First-principles data

thermal NiSi ALD with the precursor [Ni(acac)2] pulsed before the co-reactant Si2H6 on the mixed Ni–Si termination of NiSi(111), doses: 10 Pa for 2 s then 100 Pa for 10 s, with 5 s purges, acac: acetylacetonate by a mean-field microkinetic model on rev-vdW-DF2 (worse than guessing on published processes) (remark: this model missed its lab check; growth from the precursor alone may be false; the model has no sink for the precursor's carbon, so any that stays limits growth; saturation is unsure, as dense layers rebuild the surface; no growth of NiSi, with solid SiO2 favoured; that may be false, as this functional puts deposition too far uphill; not yet steady) => net Ni growth per cycle at 400 °C 0.00 atoms/nm², net Si growth per cycle at 400 °C 0.00 atoms/nm²